DFT results

| crystal | space group | theory | computed excess of the least direct gap over the band gap by G0W0, before the exciton [eV] |
|---|---|---|---|
| Li₂ZnCl₄ | I-42m | G₀W₀@r2SCAN | 0.00 |